DFT results

According to DFT (PBEsol), tetragonal BaPd2P2 (I4/mmm) has a ρ(300 K) of 68.4 μΩ·cm. According to DFT (PBEsol), tetragonal PdNi2Al3 (P4/mmm) has a ρ(300 K) of 7.5 μΩ·cm.